[PBEsol ΔSCF on r2SCAN+rVV10 geometries] clean C54-TiSi2(001), C atom (bonded to 3 H and N; one of 6 alike) of intact adsorbed HfCp(NMe2)3, adsorption density 0.64 nm⁻² (remark: its lab check passed, but had no case like this; the thin slab distorts; the surface is metastable, as it has a lower form; partly dissociated, with a bond stretched by over 18%; the hole is probably overscreened in this small cell; a charge-transfer final state, so the main line may lie higher): Fermi-referenced C 1s XPS binding energy calibrated to a single measured peak = 285.98 eV
[LC-ωPBE] trivalent carbon defect bonded to three silicon atoms near the interface of SiO2 on the polar faces of 4H-SiC, 0.8 Å into the 4H-SiC from interface 2, the C face, (000-1), of 4H-SiC against SiO2, total charge 0, reaction: among the atoms of C• + HCl, a step that breaks Cl-H and forms Si-Cl and O-H (remark: one path at one site in one model; a more direct path may be much lower; not checked against measurements): ETS − E(DB⁰) − E(HCl, gas) = 2.02 eV
[r2SCAN+rVV10] one Pb atom on free-standing monolayer 1H-MoS2 with a vacancy of one Mo and three of its S neighbours (cut from the upper face), where it lands from above: atoms-in-molecules (AIM) charge on Pb = 0.74 e, local magnetic moment on the Pb atom from Hirshfeld partitioning = 0.00 μB, spin moment of the whole cell (N↑ − N↓) = 0 μB, nearest-neighbour Pb–Mo distance = 3.02 Å
[scalar-relativistic r2SCAN] single gas-phase pair of neutral Sc and Y atoms, lowest of the calculated electronic states: energy spacing of the two most stable electronic configurations identified at an interatomic distance of 1.2 Å = 0.87 eV, energy spacing of the two most stable electronic configurations identified at an interatomic distance of 1.3 Å = 0.78 eV, energy spacing of the two most stable electronic configurations identified at an interatomic distance of 1.4 Å = 0.54 eV, energy spacing of the two most stable electronic configurations identified at an interatomic distance of 1.5 Å = 0.36 eV, energy spacing of the two most stable electronic configurations identified at an interatomic distance of 1.6 Å = 0.20 eV, energy spacing of the two most stable electronic configurations identified at an interatomic distance of 1.8 Å = 0.06 eV
[harmonic transition-state theory on r2SCAN+rVV10//rev-vdW-DF2] loss of one Br atom from adsorbed MoO2Br2 to the Mo(110) surface, leaving MoO2Br* and Br*, at a zinc precoverage of 14.3 atoms per nm², surface cell area 1.12 nm² (remark: the same calculation in rev-vdW-DF2 missed its lab check on clean surfaces' barriers; the barrier may be far too high, as the path may not begin at the reactant's lowest pose; DFT didn't follow the whole path; may be too fast, as any rise to the separated fragments isn't counted): log10 of the forward rate constant in s⁻¹ at 200 °C = 7.7, log10 of the forward rate constant in s⁻¹ at 300 °C = 8.6, log10 of the forward rate constant in s⁻¹ at 400 °C = 9.2, reactive sticking coefficient at 300 °C (log10) = 0.0
[r2SCAN+rVV10] V single atom on free-standing 1L h-BN with a four-atom vacancy cluster (one N plus three neighbours) terminated by 6 H, one per rim atom, relaxed adsorption geometry (remark: this method missed its lab check): distance of the atom from the monolayer mid-plane = 2.36 Å
[r2SCAN + T-matrix and Boltzmann transport] ZnInGaO4 [R3m], Ti on Zn's site, ordered model, charge +2, no free-carrier scattering, 1e20 defects/cm³, averaged over directions (remark: this method missed its lab check on dopants that give free carriers; the defect's scattering is probably a little low; the real, disordered material conducts heat much less well): lattice thermal conductivity κL at 200 K = 35.2 W/(m K), lattice thermal conductivity κL at 400 K = 15.5 W/(m K), lattice thermal conductivity κL at 600 K = 10.1 W/(m K)
[harmonic transition-state theory on optB88-vdW//rev-vdW-DF2] bond scission of adsorbed CCH2CHC that gives CCHCHC* and H* on iridium (211) (remark: the same calculation in rev-vdW-DF2 missed its lab check on barriers): log10 of the forward rate constant in s⁻¹ at 200 °C = 2.6, log10 of the forward rate constant in s⁻¹ at 300 °C = 4.4, log10 of the forward rate constant in s⁻¹ at 400 °C = 5.7, log10 of the reverse rate constant in s⁻¹ at 300 °C, per site at unit coverages = 2.1